{"formula": "Ca4Ag2InGa", "sg": "No. 166", "xc": "PET-MAD-S 1.6 (machine-learned potential)", "elastic stiffness constant C44 [GPa]": 17.55, "Poisson's ratio (Voigt–Reuss–Hill average)": 0.311, "longitudinal sound velocity vl (polycrystalline) [km/s]": 3.987, "transverse acoustic velocity vT in polycrystalline form [km/s]": 2.087, "Debye temperature ΘD from the average sound velocity [K]": 235.5}
{"formula": "ScTiIr", "sg": "P-62m", "case": "(10-10) surface, 9.4 Å film", "xc": "vdW-DF3-opt1", "remark": "doubtful: it includes the strain energy of another functional's geometry", "surface energy σ [J m⁻²]": 2.2}
{"formula": "Sc4C3", "sg": "I-43d", "case": "Br substituting for C, 1 in 12", "xc": "N12", "remark": "doubtful: a missing or small moment may come from starting with too little spin, or none", "net magnetic moment of the simulation cell (spin only) [μ_B]": 0.034, "max. atomic spin moment ms [μ_B]": 0.002}
{"formula": "SrCaNiZn(11-20) slab", "sg": "No. 160", "case": "6.3 Å thick film", "xc": "MACE-MPA-0 (machine-learned potential)", "surface energy σ [J m⁻²]": 0.6}